According to DFT (r2SCAN), a (11-23)-oriented Al3 Dy2 Fe14 surface (space group R3m, rhombohedral) has a γ_surf of 1.9 J m-2.

At the DFT (r2SCAN) level, the (001) surface of PdTe5 (space group P2/m) shows a γ_surf of 0.1 J m-2.

At the DFT (r2SCAN) level, a (10-14)-oriented Ge2 La1 Ni3 surface (space group P63/mmc, hexagonal) (ISPIN = 1) shows a γ_surf of 1.4 J m-2.

At the r²SCAN+rVV10 level, the (01-12) surface of Zr2GeTe (space group R3m) shows a γ_surf of 1.3 J m-2.

At the r²SCAN+rVV10 level, a (021)-oriented Ga1 Ho3 S6 surface (space group Cmc21, orthorhombic) shows a γ_surf of 0.8 J m-2.

At the DFT (r2SCAN) level, a (110)-oriented B6 Co21 Ge2 surface (space group Fm-3m, cubic) shows a γ_surf of 2.5 J m-2.

According to DFT (r2SCAN), the (01-1) surface of CdZn3Au2Ga2S8 (space group P1) has a γ_surf of 0.2 J m-2.

At the DFT (r2SCAN) level, a (110)-oriented F1 O7 Ta3 surface (space group Cmm2, orthorhombic) shows a γ_surf of 0.8 J m-2.

According to DFT (r2SCAN), a (110)-oriented Cd1 Ge2 Tm2 surface (space group P4/mbm, tetragonal) has a γ_surf of 1.2 J m-2.

According to DFT (r2SCAN), a (11-3)-oriented In7 Mg2 surface (space group C2/m, monoclinic) has a γ_surf of 0.4 J m-2.

At the DFT (r2SCAN) level, the (111) surface of ThO2 (space group Fm-3m) shows a γ_surf of 1.0 J m-2.

According to DFT (r2SCAN), the (11-2) surface of Ba2Cu2S3 (space group C2/m) has a γ_surf of 0.3 J m-2.

According to DFT (r2SCAN), a (210)-oriented Mo3 Ta1 surface (space group Pm-3n, cubic) has a γ_surf of 3.0 J m-2.

At the DFT (r2SCAN) level, a (101)-oriented Al1 Ba1 F1 Ge1 surface (space group P4/nmm, tetragonal) shows a γ_surf of 0.6 J m-2.

According to DFT (r2SCAN), a (001)-oriented Hg2 Mg3 Se5 surface (space group I-4m2, tetragonal) has a γ_surf of 0.2 J m-2.

According to DFT (r2SCAN), a (100)-oriented B12 Na1 Sr1 surface (space group Fm-3m, cubic) has a γ_surf of 2.2 J m-2.